## SnIn2Pd2 (space group Pmmn, #59)
r²SCAN results
maximum ρλ over the transport axes: 22.3 ×10⁻¹⁶ Ω m²

## Cu3Mg5 (space group P4/mmm, #123)
r²SCAN results
closest Mg–Cu contact distance: 2.70 angstrom

## NaAcC2O6 (space group Pmc21, #26)
r²SCAN results
volume: 12.8 A^3/atom

## Ga2Os (space group Fddd, #70)
r²SCAN results
elastic stiffness C11: 368 GPa
elastic stiffness C12: 96.5 GPa
elastic stiffness C13: 148 GPa
elastic stiffness C22: 291 GPa
elastic stiffness C23: 142 GPa
elastic stiffness C33: 420 GPa

## Cu4Zr3Hf (space group Cm, #8)
r²SCAN results
dip position in the reflection spectrum: 410 nm
reflectivity at the bottom of the spectral dip: 40 %

## C14H20N2O3 (space group C2, #5)
r2SCAN+rVV10 results
ΔE(VB1–VB2): 0.02 eV

## FeMnLa2Si4 (space group Amm2, #38)
r²SCAN results
remark: metallic, and in good metals electrons carry most of the heat
ratio of bulk to shear moduli (K/G): 1.41
longitudinal acoustic velocity: 5.64 km s⁻¹
shear sound velocity: 3.41 km s⁻¹
average acoustic velocity: 3.76 km s⁻¹
T_Debye: 420 K
glass limit of κ_lat: 0.97 W/m·K

## VIn2CsCl6 (space group P21/c, #14)
r2SCAN+U+rVV10 results
calculated band gap: 0.32 eV